First-principles data

Formula & Space group & Case & Functional & Remark & Result \\
\hline
MoGeSi & I4mm & under biaxial strain of +1% in the (001) plane & LDA (VWN) & doubtful & N(E) within ~0.2 eV of E$_{F}$ 0.125 states/eV per atom \\
SnPb$_{3}$Ca$_{2}$Sb$_{2}$ & P$\bar{4}$m2 & - & DFT-LDA & - & N(E) within ~0.2 eV of E$_{F}$ 0.556 states/eV per atom \\
EuCdZnP2 & P3m1 & -3% biaxial strain in the (11-20) plane & DFT (PBEsol) & doubtful & N(E) within ~0.2 eV of E$_{F}$ 0.338 states/eV per atom; spin polarisation in the vicinity of the Fermi level 81.70 % \\
AlTi & I4$_{1}$/amd & - & WC & - & N(E) within ~0.2 eV of E$_{F}$ 0.564 states/eV per atom; average band velocity magnitude at E$_{F}$ 3.041 10⁵ m/s \\
LuBiO3 & I4/mcm & - & PW91 & - & N(E) within ~0.2 eV of E$_{F}$ 0.139 states/eV per atom \\
SnGaMn$_{6}$ & P$\bar{6}$m2 & - & DFT-LDA & - & N(E) within ~0.2 eV of E$_{F}$ 1.495 states/eV per atom; spin polarisation in the vicinity of the Fermi level 60.79 %; maximum local spin moment 1.215 μB \\
NiPt$_{2}$CoSi$_{4}$ & Pm & same cell size and shape as CoPt$_{2}$NiGe$_{4}$ & DFT (PBEsol) & - & N(E) within ~0.2 eV of E$_{F}$ 0.346 states/eV per atom \\
Ga$_{2}$Pd$_{2}$Sm & I4/mmm & - & DFT (r2SCAN) & - & N(E) within ~0.2 eV of E$_{F}$ 1.412 states/eV per atom; spin polarisation in the vicinity of the Fermi level 58.59 %; maximum local spin moment 5.323 μB \\
TiNiCdTe$_{4}$ & - & ultrathin sheet, both in-plane lattice constants changed by +1.5% & WC & - & N(E) within ~0.2 eV of E$_{F}$ 0.848 states/eV per atom; maximum local spin moment 0.003 μB \\
CuTi & P$\bar{6}$m2 & under biaxial strain of -0.8% in the (0001) plane & DFT (PBEsol) & - & N(E) within ~0.2 eV of E$_{F}$ 1.032 states/eV per atom; average band velocity magnitude at E$_{F}$ 3.030 10⁵ m/s; strain energy E$_{s}$ 1.476 meV atom⁻¹; average in-plane stress (σ$_{xx}$ + σ$_{yy}$)/2 (tensile > 0) -1.812 GPa \\
R8 Ge & - & P = 2.5 GPa & optB88-vdW & - & N(E) within ~0.2 eV of E$_{F}$ 0.129 states/eV per atom \\
IrFe$_{2}$OsTa$_{4}$ & R$\bar{3}$m & - & DFT (PBE) & - & N(E) within ~0.2 eV of E$_{F}$ 0.830 states/eV per atom; spin polarisation in the vicinity of the Fermi level 28.26 %; maximum local spin moment 1.803 μB \\